Simulation summary

Calculations on He bound to the C vacancy in titanium carbide (TiC) in Fm-3m, #225 (He coordination: 6 Ti + 12 C) with RPBE on rescaled r²SCAN geometries (remark: not checked against measurements) yield a ZPE-uncorrected E_bind(He_i–vacancy) with attraction taken as positive of 2.54 eV and a He–vacancy binding energy (relative to interstitial He, positive for attraction, with r2SCAN ZPE correction) of 2.56 eV. Calculations on He bound to the N vacancy in zirconium nitride (ZrN) in Fm-3m, #225 (He coordination: 3 Zr + 3 N) with DFT-r2SCAN (remark: not checked against measurements) yield a ZPE-uncorrected E_bind(He_i–vacancy) with attraction taken as positive of 0.81 eV and a ZPE-corrected binding energy of interstitial helium to the vacancy (positive for attraction) of 0.84 eV. Calculations on He trapped at a vacancy of Ni in Ni3Si in Pm-3m (He next to 8 Ni and 4 Si) with r²SCAN+rVV10 on rescaled r²SCAN geometries (remark: not checked against measurements) yield a ZPE-uncorrected E_bind(He_i–vacancy) with attraction taken as positive of 3.03 eV and a He–vacancy binding energy (relative to interstitial He, positive for attraction, with r2SCAN ZPE correction) of 3.04 eV. With r²SCAN+rVV10 on rescaled r²SCAN geometries, we obtain for He bound to the Ta vacancy in tantalum nitride (TaN) in P-62m, #189 (most favorable of the nonequivalent Ta sites, He surrounded by 6 N and 2 Ta atoms) (remark: not checked against measurements) a ZPE-uncorrected E_bind(He_i–vacancy) with attraction taken as positive of 4.08 eV and a He–vacancy binding energy (relative to interstitial He, positive for attraction, with r2SCAN ZPE correction) of 4.07 eV. With DFT-r2SCAN, we obtain for He bound to the Rh vacancy in rhodium silicide (RhSi) in Pnma, #62 (He coordination: 6 Si + 4 Rh) (remark: not checked against measurements) a ZPE-uncorrected E_bind(He_i–vacancy) with attraction taken as positive of 2.23 eV and a ZPE-corrected binding energy of interstitial helium to the vacancy (positive for attraction) of 2.26 eV.